DFT results

At the DFT-PBE level, Ga2BAs3 (space group No. 8) shows an a of 6.707 Å, a b of 11.52 Å and a c of 3.821 Å.
According to rev-vdW-DF2, a sheet of GeSb2Se4 (space group R3m) (1 layer) has a cleavage energy Ecl of 0.39 J m-2.
According to DFT-PBEsol, carbon on the nitrogen site (C_N) (site 3 of 4) in Ti2NbN3 (space group No. 47) (dopant: C, 8.33%) has a density of states within about 0.4 eV of the Fermi energy of 0.418 states/eV per atom.
At the DFT-PBEsol level, a slab cut parallel to the (110) plane of cadmium telluride (CdTe) (about 14 Å thick, with selenium in place of the outermost tellurium) shows a conduction band minimum below the vacuum level of 4.37 eV.
At the DFT-PBE level, a (101)-oriented surface of tetragonal indium monotelluride (space group No. 140) (11.0 Å thin film) shows an E_surf of 0.29 J m-2.
According to DFT-PBE, tetragonal silicon disulfide (space group No. 122) has a calculated Eg^dir of 3.297 eV.
At the DFT-r2SCAN level, a neutral carbon interstitial defect (C_i) in WMoN2 (space group No. 156) (supercell size: 32 atoms, reference: pure elements) shows an E_f of 7.94 eV.
At the DFT-PBEsol level, AgAu3Hg4Te4I4 (space group Pm) shows a ρ of 8.046 g/cm3, a ⟨dNN⟩ of 2.719 Å, an a of 10.01 Å, a b of 4.847 Å, a c of 10.72 Å and an interaxial angle β in the conventional cell of 90.35 deg.
According to DFT-r2SCAN, carbon on the nitrogen site (C_N) in δ-titanium nitride (1 in every 16 substituted) has a density of states within about 0.4 eV of the Fermi energy of 0.393 states/eV per atom.
According to DFT-r2SCAN, Sc2AlGa3As6 (space group No. 157) has a V/N of 24.8 Å³/atom.
At the PET-OMAD-S+D3(BJ) (machine-learned potential) level, Hf4ZrSe10 (space group No. 12) shows a Voigt–Reuss–Hill shear modulus of 32.63 GPa, an aggregate Young's modulus Y (VRH) of 78.26 GPa and a ν (Hill average) of 0.199.
According to GFN1-xTB (tight binding), SnSi7Ge8 (space group No. 216) has an empirically predicted hardness HV of 5.371 GPa, a speed of sound (longitudinal, polycrystalline) of 5.571 km/s, a polycrystalline transverse sound velocity of 3.005 km/s and a Debye temperature from elastic wave velocities of 348.1 K.
At the DFT-PBE level, ReMn5Pt2 (space group No. 123) shows a density of states within about 0.4 eV of the Fermi energy of 0.847 states/eV per atom, a DOS spin polarization near EF of -11.52 % and a highest spin magnetic moment among all atomic sites of 3.098 μ_B.
According to DFT-PBEsol, a slab cut parallel to the (010) plane of vanadium(V) oxide (V2O5) (about 12 Å thick, with selenium in place of the outermost oxygen) has a conduction band minimum below the vacuum level of 5.33 eV.
At the DFT-PBE level, a neutral tungsten vacancy defect (Vac_W) in a sheet of tungsten disulfide (WS2) (with +1.2% equibiaxial in-plane strain applied to a 36-atom cell) shows a conduction band minimum below the vacuum level of 5.37 eV.
According to DFT (LDA), a (110)-oriented surface of WMo4 (space group No. 87) (4.9 Å thin film) has an electron work function of 4.20 eV.
According to DFT-PBEsol, a (11-20)-oriented surface of AlYO3 (space group No. 156) (8.3 Å thin film) has a ⟨dNN⟩ of 1.881 Å, a z_max − z_min of the slab's atomic positions of 6.948 Å and a shortest interatomic distance d_min of 1.698 Å.
At the rev-vdW-DF2 level, Nb2N3 (space group No. 164) shows a density of states within about 0.2 eV of the Fermi energy of 0.366 states/eV per atom.
According to HSE06@PBE, the (010) surface of CaCdS2O8 (space group Amm2) (6.9 Å film) has a VBM depth below vacuum of 8.92 eV.
Measurements on bulk InGaO3 (β-Ga2O3 type, C2/m) find a band gap of 3.3 eV (approximate). At the DFT (LDA) level, a (100)-oriented surface of monoclinic InGaO3 (19.1 Å thin film) shows a calculated Eg^dir of 1.738 eV.
In the lab, BaAg2SnSe4 (I222) shows a band gap of 1.42 eV (orthorhombic). At the B3LYP level, BaAg2SnSe4 (space group No. 23) (remark: doubtful) shows a calculated largest eigenvalue gap in the neighborhood of the Fermi level of 1.475 eV.
According to DFT-HSE06, an atomically thin sheet of SnSb2S2Te2 (space group No. 160) (layer count 2) (remark: doubtful: the step to a band edge, which was taken from another method's bands, may not hold here) has a conduction band minimum below the vacuum level of 4.05 eV.
According to DFT-PBE, ReMoO6 (space group No. 129) has a density of states within about 0.4 eV of the Fermi energy of 0.173 states/eV per atom.
According to rSCAN, an atomically thin sheet of SnGeSe2 (remark: doubtful) has a VBM depth below vacuum of 4.68 eV.